DFT results

With r2SCAN meta-GGA, we obtain for YPt₂O₄ (space group I4₁/a, No. 88) a g(E_F) of 0.28 per eV per atom.